Simulation summary

r2SCAN+rVV10 predicts that Nb3AtBr7 [#156] has a ΔEf of -1.0 eV/atom.
DFT-r2SCAN gives Y4PdPt5 [#12] a single-crystal elastic constant C46 of -2.0 GPa.